{"formula": "monoclinic zirconia", "sg": "P21/c, No. 14", "case": "complex formed by a substitutional Al impurity at the Zr site and a substitutional N impurity at the O site, charge +1, spin 1/2, on the O site with 3 Zr at a mean 2.09 Å, about C1 symmetry, nucleus: Zr with 7 O at 2.01 to 2.37 Å, 2.97 Å from the atom with the most spin", "xc": "HSE", "remark": "this charge is never the stable one; the isotropic part is numerically unsure by about 3 MHz; the isotropic part lacks core polarization", "smallest-magnitude principal value of the ⁹¹Zr hyperfine tensor [MHz]": -2.76, "⁹¹Zr principal hyperfine coupling constant of intermediate magnitude [MHz]": -2.90, "A(⁹¹Zr) principal value (largest in magnitude) [MHz]": -7.92}
{"formula": "baddeleyite-type hafnium oxide", "case": "complex formed by a substitutional S impurity at the O site and a substitutional W impurity at the Hf site, charge +1, spin 1/2, on the O site with 4 Hf at a mean 2.20 Å, about C1 symmetry, nucleus: Hf with 7 O at 2.03 to 2.24 Å, 3.23 Å from the atom with the most spin", "xc": "HSE", "remark": "hardly checked against measurements for such a metal; the isotropic part lacks core polarization", "isotropic hyperfine coupling constant of ¹⁷⁷Hf [MHz]": 9.84, "axial part (A∥ − A_iso)/2 of the ¹⁷⁷Hf hyperfine tensor [MHz]": 0.51}
{"formula": "HfZrO4 (HZO)", "sg": "Pc, No. 7", "case": "complex formed by a substitutional F impurity at the O site and a substitutional La impurity at the Hf site, polar orthorhombic phase, Hf and Zr in alternate (001) planes, charge -2, on the O site with 2 Zr at 2.04 to 2.16 Å and 1 Hf at 2.13 Å, atom: O with 2 Zr at 2.06 to 2.29 Å, 1 Hf at 2.18 Å and 1 La at 2.30 Å, 2.3 Å from the defect", "xc": "r²SCAN", "ground-state q_Bader(O) [e]": -1.32, "shift in the QTAIM atomic charge of O from its value in the defect-free crystal [e]": 0.02}
{"formula": "gas-phase abstraction Mo((CH3)3CN)2Cl2 + H → Mo(CH3C(CH2)(CH3)N)((CH3)3CN)Cl2 + H2", "xc": "ωB97X-D3(BJ)", "Δ‡S at 298 K and 1 bar (doublet PES, referenced to separated reactants) [J/(mol K)]": -91.2, "change in zero-point energy on going from the free reactants to the doublet transition state [kJ mol⁻¹]": -6.1}
{"formula": "gas-phase reaction Si(NMe2)3(OAc) → Si(NMe2)3 + OAc", "xc": "CCSD(T)//PBE0-D3(BJ)", "remark": "not checked against measurements; the program warned about an electronic state", "BDE at 298 K [kJ mol⁻¹]": 526.9}
{"formula": "bare Al(111)", "case": "O atom (in OH; bonded to H, and to 2 Al of the surface) of the adsorbed product of the step H2O → OH* + H* (H2O dissociates at a bond to H), coverage 0.91 per nm²", "xc": "PBEsol ΔSCF on r2SCAN+rVV10 geometries", "remark": "its lab check passed, but had no case like this; the product may have lower forms", "E_B(O 1s) (E_F = 0, calibrated to one experimental line) [eV]": 532.06}
{"formula": "α-cristobalite SiO2(101) with 4.9 single silanols per nm²", "case": "band of the torsion of OH bonded to Si (one mode per cell) at the reacting site before the step O-HfCl3* + iPrOH → O-HfCl2(OiPr)* + HCl (earlier: HfCl4 binds at O-H and loses Cl as HCl), 1.6 nm² cell", "xc": "GGA-PBEsol", "remark": "such values missed their lab check in r2SCAN+rVV10", "harmonic frequency [cm-1]": 529}
{"formula": "amorphous multicomponent oxide with In, Ga and Zn cations in a mole ratio of 1:3:2", "case": "O atom (bonded to 2 Ga and 1 Zn; 4.00 Å from the defect) at an O vacancy holding two H (charge 0; as two H on metals; the missing O was bonded to 1 Ga and 3 Zn; nearest metals Zn at 1.7 Å, Zn at 2.0 Å, Ga at 2.3 Å, Zn at 2.9 Å and Ga at 3.2 Å)", "xc": "LAK on r2SCAN geometries", "remark": "such values missed their lab check; a learned potential made the glass", "¹⁷O quadrupolar coupling constant C_Q [MHz]": 5.45}
{"formula": "reaction Rh(acac)(cod)* → Rh(cod)* + acac* on Rh(211) precovered with 11.2 H per nm²", "case": "1.78 nm² cell, acac: acetylacetonate, cod: 1,5-cyclooctadiene", "xc": "harmonic transition-state theory on optB88-vdW//rev-vdW-DF2", "remark": "the same calculation in rev-vdW-DF2 missed its lab check on clean surfaces' barriers; any barrier to entering the layer is left out; only an estimate, as no saddle converged; may be too fast, as any rise to the separated fragments isn't counted", "log₁₀ of the reaction probability per gas-surface collision at 300 °C, without blocking by the layer": 0.0}
{"formula": "layer of B adatoms on the (100) surface of Ir", "case": "1.19 nm² cell", "xc": "rev-vdW-DF2", "remark": "the surface itself rearranges", "work function at an adsorbate density of 15.9 nm⁻² [eV]": 5.20, "Bader net charge per adsorbed species (mean) at 15.9/nm² [e]": 0.35, "work function at an adsorbate density of 20.1 nm⁻² [eV]": 5.06, "Bader net charge per adsorbed species (mean) at 20.1/nm² [e]": 0.32, "work function at an adsorbate density of 23.5 nm⁻² [eV]": 5.02, "Bader net charge per adsorbed species (mean) at 23.5/nm² [e]": 0.13}
{"formula": "cubic boron nitride", "case": "complex formed by a substitutional Si impurity at the B site and a vacancy on the B sublattice, charge -1, spin 1/2, about Cs symmetry", "xc": "DD-PBE0 on HSE06 geometries", "total boron spin population [electrons]": -0.01, "total nitrogen spin population [electrons]": 1.01, "total silicon spin population [electrons]": 0.00}
{"formula": "amorphous In-Ga oxide (In:Ga = 2:1)", "case": "In atom (bonded to 5 O; 2.99 Å from the defect) at interstitial H (charge +1; as a hydroxyl; nearest metals Ga at 2.4 Å, Ga at 2.4 Å, Ga at 2.4 Å, In at 2.8 Å and In at 2.9 Å)", "xc": "r²SCAN", "remark": "not checked against measurements; a learned potential made the glass; without the cell's charged background, about 0.2 eV higher per unit of positive charge; with the core hole its sign may differ", "ΔE_B(In 1s, initial state) with respect to the pristine-film In average [eV]": 0.28, "In 1s binding energy shift without final-state effects, relative to the same atom in the absence of the defect [eV]": 0.27}
{"formula": "Ge(111), with one Br on each top Ge atom", "case": "etch step (*Ge)3GeBr + H2O(g) → (*Ge)2GeBr(OH) + *GeH (H2O breaking the Ge-Ge back bond), 1.25 nm² cell", "xc": "HSE06-D3(BJ)//r2SCAN+rVV10 with a ωB97M-V cluster correction", "remark": "not checked against measurements", "pre-reaction adsorption energy, negative for a bound state [eV]": -0.13, "product energy with respect to the separated reactants [eV]": 1.38}
{"formula": "yttrium-doped HfO2 in the polar Pca2_1 phase, Y on 12.5% of cation sites with compensating V_O on 3.12% of O sites", "case": "(001) film at +2% biaxial strain, one quasi-random Hf28Y4O62 cell", "xc": "GGA-PBEsol", "remark": "not checked against measurements", "a lattice parameter [Å]": 5.344, "b-axis lattice constant [Å]": 5.156, "c [Å]": 5.045}
{"formula": "normal spinel magnesium aluminate", "case": "Mn interstitial, with the pure elements as reservoirs", "xc": "rev-vdW-DF2 with HSE06 band edges", "remark": "a lower state may be missing; not checked against measurements", "defect formation energy E^f for a mid-gap Fermi level [eV]": 4.46, "preferred defect charge q with the electron chemical potential at mid-gap [e]": 2}
{"formula": "a-GaZnO (Ga:Zn = 1:1)", "case": "O atom (neighbours Ga at 1.89 Å (which has 4 O), Ga at 1.97 Å (4 O), Zn at 1.97 Å (4 O), Zn at 2.29 Å (4 O); 2.53 Å from the defect) at an O vacancy holding one H (charge +1; as H on metal; the missing O was bonded to 1 Ga and 3 Zn; nearest metals Zn at 1.7 Å, Zn at 2.0 Å, Ga at 2.1 Å, Zn at 2.9 Å and Ga at 3.4 Å)", "xc": "r²SCAN", "remark": "such values missed their lab check; a learned potential made the glass; the sign means little, as η is near 1", "¹⁷O quadrupolar coupling constant C_Q [MHz]": -2.21, "electric-field-gradient (EFG) asymmetry η": 0.93}